{"compound": "BiNbO4", "space_group": "No. 15", "system": "W_Nb defect, 1 out of 4", "method": "HSE06", "remark": "doubtful: it includes the strain energy of another functional's geometry", "substitution energy [eV]": 3.01}
{"compound": "Al7InN8", "space_group": "No. 6", "system": "As_N defect (site 5 of 8), 1 out of 16", "method": "PBEsol", "substitution energy [eV]": 5.32}
{"compound": "MgCd3S3Se", "space_group": "P1", "system": "Bi substituting for Cd (next to 3 S and 1 Se), 1 in 12", "method": "LDA", "remark": "doubtful: it includes the strain energy of another functional's geometry", "substitution energy [eV]": 2.26}
{"compound": "Sb5Sr8Te", "space_group": "No. 82", "system": "Bi_Sb defect (site 1 of 2), 1 out of 10", "method": "r2SCAN+SOC", "remark": "doubtful: it includes the strain energy of another functional's geometry", "substitution energy [eV]": 0.29}